Calculated properties

1. amorphous In-Zn-O with In:Zn = 1:3, O atom (bonded to 1 In and 3 Zn; 2.88 Å from the defect) at an O vacancy holding one H (charge -1; as H on metal; the missing O was bonded to 1 In and 3 Zn; nearest metals Zn at 2.0 Å, Zn at 2.1 Å, Zn at 2.4 Å, In at 2.5 Å and Zn at 3.1 Å): r2SCAN meta-GGA (remark: not checked against measurements; a learned potential made the glass; it may ionize in a larger cell; metals trap two of the electrons, and in HSE06 such forms are almost never as stable as charge +1; includes a lasting rearrangement of the glass; without the cell's charged background, about 0.2 eV higher per unit of positive charge; with the core hole its sign may differ) initial-state chemical shift of the O 1s binding energy from its mean in the defect-free film 0.38 eV, O 1s binding energy shift in the initial-state approximation, relative to the same atom without the defect 0.18 eV
2. amorphous form of Ga2O3, O atom (bonded to 3 Ga; 3.88 Å from the defect) at an O vacancy holding two H (charge +2; as one H on metal and a hydroxyl; the missing O was bonded to 3 Ga; nearest metals Ga at 1.8 Å, Ga at 1.9 Å, Ga at 2.4 Å, Ga at 3.1 Å and Ga at 3.5 Å): r2SCAN meta-GGA (remark: not checked against measurements; a learned potential made the glass; without the cell's charged background, about 0.2 eV higher per unit of positive charge; with the core hole its sign may differ) initial-state chemical shift of the O 1s binding energy from its mean in the defect-free film -0.12 eV, O 1s binding energy shift in the initial-state approximation, relative to the same atom without the defect -0.09 eV
3. amorphous In-Ga oxide (In:Ga = 3:1), O atom (bonded to 2 In and 1 Ga; 2.76 Å from the defect) at interstitial H (charge -1; as H on metal; nearest metals In at 1.8 Å, In at 2.1 Å, In at 3.1 Å, In at 3.5 Å and In at 3.7 Å): r2SCAN meta-GGA (remark: not checked against measurements; a learned potential made the glass; usually not the lowest form at this charge; without the cell's charged background, about 0.2 eV higher per unit of positive charge; with the core hole its sign may differ) initial-state chemical shift of the O 1s binding energy from its mean in the defect-free film -0.21 eV, O 1s binding energy shift in the initial-state approximation, relative to the same atom without the defect -0.22 eV
4. a-InGaZnO (In:Ga:Zn = 1:1:2), O atom (bonded to 1 Ga and 2 Zn; 3.43 Å from the defect) at an O vacancy (charge 0; the missing O was bonded to 2 In and 2 Zn; nearest metals Zn at 1.7 Å, In at 1.8 Å, In at 2.5 Å, Zn at 2.6 Å and Zn at 3.5 Å): r2SCAN meta-GGA (remark: not checked against measurements; a learned potential made the glass; with the core hole its sign may differ) initial-state chemical shift of the O 1s binding energy from its mean in the defect-free film -0.29 eV, O 1s binding energy shift in the initial-state approximation, relative to the same atom without the defect -0.01 eV
5. low-density amorphous InGaZnO4 (5.53 g/cm³), O atom (bonded to 1 In, 2 Ga and 1 Zn; 3.91 Å from the defect) at an O vacancy (charge 0; the missing O was bonded to 2 In and 1 Zn; nearest metals In at 1.6 Å, In at 1.9 Å, Zn at 3.4 Å, Zn at 3.4 Å and Zn at 3.5 Å): r2SCAN meta-GGA (remark: not checked against measurements; a learned potential made the glass; with the core hole its sign may differ) initial-state chemical shift of the O 1s binding energy from its mean in the defect-free film 0.15 eV, O 1s binding energy shift in the initial-state approximation, relative to the same atom without the defect 0.21 eV
6. amorphous Ga-Zn-O with Ga:Zn = 2:1, O atom (bonded to 2 Ga and 1 Zn; 2.58 Å from the defect) at an O vacancy holding one H (charge -1; as H on metal; the missing O was bonded to 3 Ga; nearest metals Ga at 1.4 Å, Ga at 1.6 Å, Ga at 2.2 Å, Ga at 3.4 Å and Zn at 3.4 Å): r2SCAN meta-GGA (remark: not checked against measurements; a learned potential made the glass; metals trap two of the electrons, and in HSE06 such forms are almost never as stable as charge +1; without the cell's charged background, about 0.2 eV higher per unit of positive charge; with the core hole its sign may differ) initial-state chemical shift of the O 1s binding energy from its mean in the defect-free film -0.22 eV, O 1s binding energy shift in the initial-state approximation, relative to the same atom without the defect -0.92 eV
7. a-InGaZnO (In:Ga:Zn = 3:1:2), O atom (bonded to 1 In and 2 Ga; 2.84 Å from the defect) at interstitial H (charge +1; as a hydroxyl; nearest metals Zn at 2.2 Å, Ga at 2.5 Å, In at 2.6 Å, In at 2.9 Å and In at 2.9 Å): r2SCAN meta-GGA (remark: not checked against measurements; a learned potential made the glass; without the cell's charged background, about 0.2 eV higher per unit of positive charge; with the core hole its sign may differ) initial-state chemical shift of the O 1s binding energy from its mean in the defect-free film 0.19 eV, O 1s binding energy shift in the initial-state approximation, relative to the same atom without the defect 0.06 eV
8. amorphous In-Ga-Zn oxide (In:Ga:Zn = 2:1:1), O atom (bonded to 1 In, 1 Ga and 1 Zn; 3.37 Å from the defect) at interstitial H (charge -1; as a hydroxyl; nearest metals In at 2.6 Å, In at 2.7 Å, Zn at 2.8 Å, Ga at 2.8 Å and Zn at 3.2 Å): r2SCAN meta-GGA (remark: not checked against measurements; a learned potential made the glass; it may ionize in a larger cell; metals trap two of the electrons, and in HSE06 such forms are almost never as stable as charge +1; without the cell's charged background, about 0.2 eV higher per unit of positive charge; with the core hole its sign may differ) initial-state chemical shift of the O 1s binding energy from its mean in the defect-free film -0.61 eV, O 1s binding energy shift in the initial-state approximation, relative to the same atom without the defect -0.33 eV
9. amorphous In-Ga-Zn oxide (In:Ga:Zn = 10:1:1), O atom (bonded to 2 In and 1 Ga; 3.18 Å from the defect) at an O vacancy (charge +2; the missing O was bonded to 2 In, 1 Ga and 1 Zn; nearest metals Zn at 1.9 Å, In at 2.3 Å, In at 2.5 Å, Ga at 2.5 Å and Ga at 3.6 Å): r2SCAN meta-GGA (remark: not checked against measurements; a learned potential made the glass; without the cell's charged background, about 0.2 eV higher per unit of positive charge; with the core hole its sign may differ) initial-state chemical shift of the O 1s binding energy from its mean in the defect-free film 0.07 eV, O 1s binding energy shift in the initial-state approximation, relative to the same atom without the defect 0.08 eV
10. a-InGaZnO (In:Ga:Zn = 4:1:1), O atom (bonded to 2 In and 1 Ga; 3.51 Å from the defect) at interstitial H (charge -1; as a hydroxyl; nearest metals In at 2.4 Å, Zn at 2.5 Å, In at 2.5 Å, In at 2.8 Å and In at 2.9 Å): r2SCAN meta-GGA (remark: not checked against measurements; a learned potential made the glass; metals trap two of the electrons, and in HSE06 such forms are almost never as stable as charge +1; includes a lasting rearrangement of the glass; without the cell's charged background, about 0.2 eV higher per unit of positive charge; with the core hole its sign may differ) initial-state chemical shift of the O 1s binding energy from its mean in the defect-free film -0.30 eV, O 1s binding energy shift in the initial-state approximation, relative to the same atom without the defect -0.62 eV
11. amorphous In-Ga-O with In:Ga = 1:5, O atom (bonded to 3 Ga; 3.33 Å from the defect) at an O vacancy holding two H (charge 0; as two H on metals; the missing O was bonded to 1 In and 3 Ga; nearest metals Ga at 2.1 Å, Ga at 2.1 Å, In at 2.3 Å, Ga at 2.8 Å and In at 3.5 Å): r2SCAN meta-GGA (remark: not checked against measurements; a learned potential made the glass; with the core hole its sign may differ) initial-state chemical shift of the O 1s binding energy from its mean in the defect-free film -0.06 eV, O 1s binding energy shift in the initial-state approximation, relative to the same atom without the defect -0.03 eV
12. amorphous form of In2O3, O atom (bonded to 3 In; 2.57 Å from the defect) at an O vacancy (charge +2; the missing O was bonded to 4 In; nearest metals In at 2.1 Å, In at 2.2 Å, In at 2.3 Å, In at 2.7 Å and In at 3.5 Å): r2SCAN meta-GGA (remark: not checked against measurements; a learned potential made the glass; the structure isn't a minimum in HSE06; includes a lasting rearrangement of the glass; without the cell's charged background, about 0.2 eV higher per unit of positive charge; with the core hole its sign may differ) initial-state chemical shift of the O 1s binding energy from its mean in the defect-free film -0.25 eV, O 1s binding energy shift in the initial-state approximation, relative to the same atom without the defect 0.15 eV
13. amorphous In-Zn-O with In:Zn = 1:2, O atom (bonded to 1 In and 3 Zn; 3.21 Å from the defect) at an O vacancy holding one H (charge -1; as H on metal; the missing O was bonded to 1 In and 2 Zn; nearest metals Zn at 1.8 Å, Zn at 2.0 Å, In at 2.2 Å, In at 3.2 Å and Zn at 3.3 Å): r2SCAN meta-GGA (remark: not checked against measurements; a learned potential made the glass; it may ionize in a larger cell; metals trap two of the electrons, and in HSE06 such forms are almost never as stable as charge +1; without the cell's charged background, about 0.2 eV higher per unit of positive charge; with the core hole its sign may differ) initial-state chemical shift of the O 1s binding energy from its mean in the defect-free film 0.32 eV, O 1s binding energy shift in the initial-state approximation, relative to the same atom without the defect 0.02 eV
14. a-InGaZnO (In:Ga:Zn = 3:2:1), O atom (bonded to 1 In and 2 Ga; 3.61 Å from the defect) at interstitial H (charge +1; as a hydroxyl; nearest metals Zn at 2.4 Å, Ga at 2.5 Å, In at 2.6 Å, In at 2.9 Å and Ga at 3.0 Å): r2SCAN meta-GGA (remark: not checked against measurements; a learned potential made the glass; without the cell's charged background, about 0.2 eV higher per unit of positive charge; with the core hole its sign may differ) initial-state chemical shift of the O 1s binding energy from its mean in the defect-free film 0.11 eV, O 1s binding energy shift in the initial-state approximation, relative to the same atom without the defect 0.26 eV
15. amorphous In-Ga-Zn oxide (In:Ga:Zn = 5:1:6), O atom (bonded to 2 In and 2 Zn; 3.65 Å from the defect) at interstitial H (charge +1; as a hydroxyl; nearest metals Zn at 2.5 Å, In at 2.6 Å, In at 2.7 Å, In at 3.1 Å and Ga at 3.2 Å): r2SCAN meta-GGA (remark: not checked against measurements; a learned potential made the glass; without the cell's charged background, about 0.2 eV higher per unit of positive charge; with the core hole its sign may differ) initial-state chemical shift of the O 1s binding energy from its mean in the defect-free film -0.04 eV, O 1s binding energy shift in the initial-state approximation, relative to the same atom without the defect 0.08 eV
16. amorphous In-Ga-Zn oxide (In:Ga:Zn = 4:2:3), O atom (bonded to 2 In and 1 Zn; 2.88 Å from the defect) at interstitial H (charge -1; as a hydroxyl; nearest metals Ga at 2.4 Å, Zn at 2.5 Å, Ga at 2.8 Å, Ga at 2.9 Å and In at 3.0 Å): r2SCAN meta-GGA (remark: not checked against measurements; a learned potential made the glass; it may ionize in a larger cell; metals trap two of the electrons, and in HSE06 such forms are almost never as stable as charge +1; includes a lasting rearrangement of the glass; without the cell's charged background, about 0.2 eV higher per unit of positive charge; with the core hole its sign may differ) initial-state chemical shift of the O 1s binding energy from its mean in the defect-free film -0.20 eV, O 1s binding energy shift in the initial-state approximation, relative to the same atom without the defect -0.30 eV
17. amorphous In-Ga-Zn oxide (In:Ga:Zn = 2:3:1), O atom (bonded to 1 In and 2 Ga; 2.86 Å from the defect) at an O vacancy holding one H (charge +1; as H on metal; the missing O was bonded to 2 In, 1 Ga and 1 Zn; nearest metals Ga at 1.8 Å, In at 2.1 Å, Zn at 2.5 Å, In at 2.5 Å and In at 3.6 Å): r2SCAN meta-GGA (remark: not checked against measurements; a learned potential made the glass; without the cell's charged background, about 0.2 eV higher per unit of positive charge; with the core hole its sign may differ) initial-state chemical shift of the O 1s binding energy from its mean in the defect-free film 0.03 eV, O 1s binding energy shift in the initial-state approximation, relative to the same atom without the defect 0.07 eV
18. amorphous In-Ga-O with In:Ga = 2:1, O atom (bonded to 2 In and 1 Ga; 2.56 Å from the defect) at an O vacancy holding one H (charge +1; as H on metal; the missing O was bonded to 1 In and 2 Ga; nearest metals Ga at 2.1 Å, Ga at 2.5 Å, In at 3.1 Å, Ga at 3.2 Å and Ga at 3.6 Å): r2SCAN meta-GGA (remark: not checked against measurements; a learned potential made the glass; without the cell's charged background, about 0.2 eV higher per unit of positive charge; with the core hole its sign may differ) initial-state chemical shift of the O 1s binding energy from its mean in the defect-free film -0.07 eV, O 1s binding energy shift in the initial-state approximation, relative to the same atom without the defect -0.08 eV
19. a-InGaZnO (In:Ga:Zn = 3:1:1), O atom (bonded to 3 In; 2.44 Å from the defect) at an O vacancy (charge 0; the missing O was bonded to 3 In; nearest metals In at 1.7 Å, In at 2.0 Å, In at 2.6 Å, Zn at 3.3 Å and In at 3.6 Å): r2SCAN meta-GGA (remark: not checked against measurements; a learned potential made the glass; with the core hole its sign may differ) initial-state chemical shift of the O 1s binding energy from its mean in the defect-free film -0.08 eV, O 1s binding energy shift in the initial-state approximation, relative to the same atom without the defect 0.19 eV
20. amorphous Ga-Zn-O with Ga:Zn = 1:2, O atom (bonded to 1 Ga and 3 Zn; 3.72 Å from the defect) at interstitial H (charge +1; as a hydroxyl; nearest metals Zn at 2.5 Å, Zn at 2.5 Å, Zn at 2.7 Å, Zn at 2.9 Å and Zn at 3.2 Å): r2SCAN meta-GGA (remark: not checked against measurements; a learned potential made the glass; includes a lasting rearrangement of the glass; without the cell's charged background, about 0.2 eV higher per unit of positive charge; with the core hole its sign may differ) initial-state chemical shift of the O 1s binding energy from its mean in the defect-free film 0.95 eV, O 1s binding energy shift in the initial-state approximation, relative to the same atom without the defect -0.09 eV
21. a-InGaZnO (In:Ga:Zn = 1:3:6), O atom (bonded to 1 Ga and 3 Zn; to 1 Ga and 2 Zn without the defect; 3.31 Å from the defect) at an O vacancy (charge 0; the missing O was bonded to 1 Ga and 3 Zn; nearest metals Zn at 1.5 Å, Zn at 1.6 Å, Zn at 1.9 Å, Ga at 2.6 Å and Zn at 3.1 Å): r2SCAN meta-GGA (remark: not checked against measurements; a learned potential made the glass; includes a lasting rearrangement of the glass; with the core hole its sign may differ) initial-state chemical shift of the O 1s binding energy from its mean in the defect-free film -0.20 eV, O 1s binding energy shift in the initial-state approximation, relative to the same atom without the defect -0.22 eV
22. a-InGaZnO (In:Ga:Zn = 1:3:2), O atom (bonded to 1 In and 2 Zn; 2.97 Å from the defect) at interstitial H (charge -1; as a hydroxyl; nearest metals Ga at 2.4 Å, Ga at 2.5 Å, Zn at 2.6 Å, Zn at 2.7 Å and In at 2.8 Å): r2SCAN meta-GGA (remark: not checked against measurements; a learned potential made the glass; metals trap two of the electrons, and in HSE06 such forms are almost never as stable as charge +1; without the cell's charged background, about 0.2 eV higher per unit of positive charge; with the core hole its sign may differ) initial-state chemical shift of the O 1s binding energy from its mean in the defect-free film -0.87 eV, O 1s binding energy shift in the initial-state approximation, relative to the same atom without the defect -0.10 eV
23. amorphous In-Zn oxide (In:Zn = 1:1), O atom (bonded to 4 In; 3.62 Å from the defect) at an O vacancy (charge 0; the missing O was bonded to 3 In and 1 Zn; nearest metals Zn at 1.8 Å, In at 2.0 Å, In at 2.5 Å, In at 2.7 Å and Zn at 2.8 Å): r2SCAN meta-GGA (remark: not checked against measurements; a learned potential made the glass; with the core hole its sign may differ) initial-state chemical shift of the O 1s binding energy from its mean in the defect-free film 0.04 eV, O 1s binding energy shift in the initial-state approximation, relative to the same atom without the defect 0.11 eV
24. amorphous Ga-Zn-O with Ga:Zn = 1:1, O atom (bonded to 2 Ga and 1 Zn; 3.07 Å from the defect) at interstitial H (charge +1; as a hydroxyl; nearest metals Ga at 2.2 Å, Zn at 2.4 Å, Zn at 2.5 Å, Zn at 2.6 Å and Ga at 2.7 Å): r2SCAN meta-GGA (remark: not checked against measurements; a learned potential made the glass; without the cell's charged background, about 0.2 eV higher per unit of positive charge; with the core hole its sign may differ) initial-state chemical shift of the O 1s binding energy from its mean in the defect-free film 0.15 eV, O 1s binding energy shift in the initial-state approximation, relative to the same atom without the defect 0.00 eV